Computed values

- Zn2RbCl5 (space group P31m): r2SCAN, of the electrons alone, at long wavelengths optical anisotropy Δn 0.017, refractive index n 1.673
- GaZnSbTe (space group R3m): r2SCAN, of the electrons alone, at long wavelengths optical anisotropy Δn 0.086, refractive index n 3.332